According to r²SCAN+rVV10, Nb4/Al(111) (before reaction with the surface) (remark: this method missed its lab check; rests on an intact structure that is metastable against reacting with the surface) has an E(heaped or upright) − E(flat-lying) of 0.88 eV. At the HSE06+D3(BJ)//r²SCAN+rVV10 level, rhenium cluster (n = 2) on a monolayer MoTe2 support (before reaction with the surface) (remark: the same calculation in r2SCAN+rVV10 missed its lab check; rests on an intact structure that is metastable against reacting with the surface) shows an E(heaped or upright) − E(flat-lying) of -0.64 eV. According to r²SCAN+rVV10, a 3-atom Fe cluster on CH3-terminated Si(111), with one CH3 per top-layer Si atom (before reaction with the surface) (remark: this method missed its lab check; an atom lies within the surface; may include a change of the surface itself; the lowest form lies wholly beneath the top layer; the two forms lie at unlike depths, so it's no preference of shape; its magnetic state differs between methods; the flat form isn't level) has an E(heaped or upright) − E(flat-lying) of 2.21 eV. According to RPBE, a 6-atom Re cluster on Cu(111) (unreacted with the surface) (remark: the same calculation in r2SCAN+rVV10 missed its lab check; a larger cell may hold a lower, longer shape) has an E(heaped or upright) − E(flat-lying) of -0.06 eV. According to r²SCAN+rVV10, zinc cluster (n = 4) on a monolayer MoS2 support (before reaction with the surface) (remark: this method missed its lab check) has an E(heaped or upright) − E(flat-lying) of -0.09 eV. At the DFT-PBEsol level, a 4-atom Pd cluster on Ag(111) (unreacted with the surface) (remark: the same calculation in r2SCAN+rVV10 missed its lab check; rests on an intact structure that is metastable against reacting with the surface) shows an E(heaped or upright) − E(flat-lying) of 1.00 eV. At the DFT-PBEsol level, Al_5 cluster on the bare TiSi2(001) surface of the C54 phase (before reaction with the surface) (remark: the same calculation in r2SCAN+rVV10 missed its lab check; the thin slab distorts; the surface is metastable, as it has a lower form) shows an E(heaped or upright) − E(flat-lying) of 1.33 eV. According to HSE06+D3(BJ)//r²SCAN+rVV10, the clean InP(110) surface with an adsorbed Mn_4 cluster (before reaction with the surface) (remark: the same calculation in r2SCAN+rVV10 missed its lab check; may include a change of the surface itself; an atom lies within the surface; rests on an intact structure that is metastable against reacting with the surface; its magnetic state differs between methods; the flat form isn't level) has an E(heaped or upright) − E(flat-lying) of -0.92 eV. According to DFT-PBEsol, Bi_3 supported on the 0.5 ML (2×1) phase of O chemisorbed in the threefold hollows of W(110) (before reaction with the surface) (remark: the same calculation in r2SCAN+rVV10 missed its lab check) has an E(heaped or upright) − E(flat-lying) of 1.68 eV. At the HSE06+D3(BJ)//r²SCAN+rVV10 level, a 2-atom Zn cluster on α-cristobalite SiO2(101) with 4.9 single silanols per nm² (unreacted with the surface) (remark: the same calculation in r2SCAN+rVV10 missed its lab check; the heaped form may be barely stable, or a saddle) shows an E(heaped or upright) − E(flat-lying) of 0.22 eV. According to HSE06+D3(BJ)//r²SCAN+rVV10, Co_6 cluster on the hydroxylated (-111) surface of monoclinic HfO2 with 2.3 nm⁻² terminal OH and 2.3 nm⁻² bridging OH (before reaction with the surface) (remark: the same calculation in r2SCAN+rVV10 missed its lab check; rests on an intact structure that is metastable against reacting with the surface; the program warned about an electronic state) has an E(heaped or upright) − E(flat-lying) of -0.27 eV. At the RPBE level, a 3-atom Zn cluster on TiN(111) terminated by a complete O layer at the positions of the next N layer (before reaction with the surface) (remark: the same calculation in r2SCAN+rVV10 missed its lab check; the heaped form may be barely stable, or a saddle; an idealized termination; the flat form isn't level) shows an E(heaped or upright) − E(flat-lying) of 0.36 eV.